DFT results

HSE06 gives V$_{O}$ (q = 0) (site 2 of 3) in orthorhombic ferrous sulphate [Pmn2$_1$, #31] (supercell of 24 atoms) (remark: not the ground state) an average outward displacement of the defect's nearest neighbors of -0.211 Å and a greatest distance moved by any host atom of 0.359 Å. MACE-MPA-0 (machine-learned potential) gives orthorhombic AlRu$_4$Hf$_3$ [Pmmm, #47] a bulk modulus K of 212 GPa. GGA-PBEsol gives tetragonal Cu$_3$Ag$_7$ [P4/mmm, #123] a near-Fermi-level density of states (DOS, window half-width ≈ 0.2 eV) of 0.291 states/eV per atom. rVV10 gives monoclinic Pt$_3$HfS$_3$Se$_5$ [Cm, #8] (remark: doubtful: it relaxed to a cell whose proportions differ from the given one's by over 8%) a near-Fermi-level density of states (DOS, window half-width ≈ 0.4 eV) of 0.164 states/eV per atom. HSE06 gives V$_{Ta}$ (q = 0) (site 5 of 8) in monoclinic Mo$_5$Ta$_{11}$ [Pm, #6] (supercell of 32 atoms) a near-Fermi-level density of states (DOS, window half-width ≈ 0.4 eV) of 0.789 states/eV per atom. HSE06 gives tetragonal Al$_4$NiY$_2$Si$_2$ [I4/mmm, #139] a near-Fermi-level density of states (DOS, window half-width ≈ 0.4 eV) of 0.272 states/eV per atom. GGA-PBEsol predicts that tetragonal Co$_2$CaB$_2$N [I4/mmm, #139] (remark: without LO-TO splitting) has a highest-frequency Γ mode without LO–TO splitting of 1207 cm-1. r²SCAN predicts that Fe2Au4Pd3 [C2/m] has a near-Fermi-level density of states (DOS, window half-width ≈ 0.4 eV) of 0.591 states/eV per atom, a spin polarisation near the Fermi level of -51.93 % and a largest single-site spin moment (m$_{max}$) of 3.499 μB. GGA-PBEsol gives Si substituting for Bi in LaAu9Bi2 [C2/m] (1 in 6) a near-Fermi-level density of states (DOS, window half-width ≈ 0.4 eV) of 0.420 states/eV per atom. optPBE-vdW gives the hexagonal GaIrFe(10$\bar{1}$0) surface [P$\bar{6}$2m, #189] (slab thickness = 4.1 Å) a near-Fermi-level density of states (DOS, window half-width ≈ 0.2 eV) of 1.063 states/eV per atom, a spin polarisation near the Fermi level of -31.84 % and a largest single-site spin moment (m$_{max}$) of 2.751 μB. DD-r2SCANH gives Y substituting for Nb in B-Nb2O5 [C2/c] (1 in 8) (remark: doubtful) a computed max. energy gap near E$_F$ of 1.756 eV. In the lab, undoped Nb2O5 (amorphous) shows a band gap of 3.4 eV. HSE06 gives monoclinic Cd$_5$B$_3$O$_9$F [Cm, #8] a computed max. energy gap near E$_F$ of 3.439 eV and a computed E$_{gap}$ (HOMO-LUMO) of 3.439 eV. r²SCAN predicts that Hf$_{Ta}$ (4-fold site) in orthorhombic Ta$_5$B$_2$Ge [Fmmm, #69] (1/20 substitution) has an a-axis lattice constant of 8.858 Å, a lattice parameter b of 8.860 Å, a lattice constant c of 11.62 Å, an average bond length at the dopant site (4 nearest neighbors) of 2.511 Å and a change in average atomic volume of 0.575 %. optB88-vdW gives an isolated sheet of rhombohedral MnCa$_2$I$_6$ [R$\bar{3}$, #148] (layer count 1) (remark: doubtful: it includes the strain energy of another functional's geometry) a formation energy from the elements of -1.61 eV/atom. rVV10 predicts that rhombohedral Mn$_3$RhTe$_8$ [R$\bar{3}$m, #166] has a second-order elastic constant C$_{13}$ of 21.43 GPa, a second-order elastic constant C$_{33}$ of 46.56 GPa, a second-order elastic constant C$_{44}$ of 6.52 GPa, a largest single-site spin moment (m$_{max}$) of 3.133 μB and a polycrystalline Poisson's ratio ν (Hill average) of 0.336. r²SCAN predicts that tetragonal Sc$_4$AsS$_3$ [I4/mmm, #139] has an a-axis lattice constant of 5.284 Å and a lattice constant c of 10.56 Å. r²SCAN gives the monoclinic Al$_2$GaTi$_3$(100) surface [C2/m, #12] (slab thickness = 12.6 Å) a near-Fermi-level density of states (DOS, window half-width ≈ 0.2 eV) of 0.981 states/eV per atom. GGA-PBEsol gives orthorhombic ZnCd$_4$Se$_2$Te$_3$ [Imm2, #44] a harmonic mean of the directional hole effective masses of 0.156 m_0, a G$_{VRH}$ of 16.10 GPa, a modulus of elasticity (Hill average) of 43.36 GPa, a polycrystalline Poisson's ratio ν (Hill average) of 0.346 and a longitudinal acoustic velocity (polycrystalline average) of 3.446 km/s. GGA-PBEsol predicts that MgZn2HgTe4 [I-4] has a theoretical density of 5.837 g/cm³, a mean distance to the closest neighbouring atom of 2.675 Å, an a-axis lattice constant of 6.295 Å, a lattice constant c of 12.43 Å and an average distance from Zn to its 4 nearest neighbors of 2.633 Å. PET-OMat-S (machine-learned potential) gives V$_{O}$ (q = 0) in orthorhombic zinc monoxide [Pbca, #61] (Zn-rich limit, 32-atom supercell) an E$_f$ of 0.90 eV. LDA predicts that trigonal Zr$_6$CO$_2$ [P$\bar{3}$1m, #162] (remark: doubtful: it includes the strain energy of another functional's geometry) has a formation energy from the elements of -1.60 eV/atom. r²SCAN predicts that the rhombohedral Ga$_2$Y$_2$Se(11$\bar{2}$0) surface [R$\bar{3}$m, #166] (slab thickness = 4.1 Å) has a surface energy per unit area of 1.18 J/m2. GGA-PBEsol gives V$_{Tl}$ (q = 0) in rhombohedral TaTl$_3$S$_3$Se [R3m, #160] (32-atom host supercell, chemical potentials taken from the elemental phases) an E$_f$ of 1.69 eV. SevenNet-l3i5 (machine-learned potential) predicts that In$_{Ca}$ (site 2 of 3) in monoclinic Hf$_4$Ca$_3$SrO$_{12}$ [Pm, #6] (1/6 substitution) has an energy of substitution of 4.69 eV. TM gives the orthorhombic Au$_3$Sc(001) surface [Pmmn, #59] (slab thickness = 5.0 Å) a work function φ of 4.55 eV. r2SCAN+D4 gives hexagonal BiK$_2$Rb [P$\bar{6}$m2, #187] a formation energy from the elements of -0.48 eV/atom. rev-vdW-DF2 predicts that the cubic IrTi$_3$(110) surface [Fm$\bar{3}$m, #225] (slab thickness = 11.0 Å) has a near-Fermi-level density of states (DOS, window half-width ≈ 0.2 eV) of 1.599 states/eV per atom. evGW0@r2SCAN predicts that monoclinic Ga$_3$AlInSb$_5$ [Cm, #8] has an optical transition energy (median) of 4.007 eV. r²SCAN gives the tetragonal ZnCa$_4$Sr$_3$(110) surface [P4/mmm, #123] (slab thickness = 13.7 Å) a work function φ of 2.67 eV. r2SCAN+SOC predicts that the tetragonal Cu$_2$SiSe$_4$(101) surface [I$\bar{4}$2m, #121] (slab thickness = 14.2 Å) (remark: doubtful: it includes the strain energy of another functional's geometry) has a surface energy per unit area of 0.31 J/m2. r2SCAN+SOC gives W$_{Ti}$ in L12 titanium trialuminide [Pm$\bar{3}$m, #221] (6.25% W-doped) a near-Fermi-level density of states (DOS, window half-width ≈ 0.4 eV) of 0.516 states/eV per atom. GGA-PBEsol gives Se$_{Br}$ in tetragonal CdRb$_2$Cl$_2$Br$_2$ [I4/mmm, #139] (1/10 substitution) a total spin moment m$_s$ of the cell of 1 μB and a largest single-site spin moment (m$_{max}$) of 0.597 μB.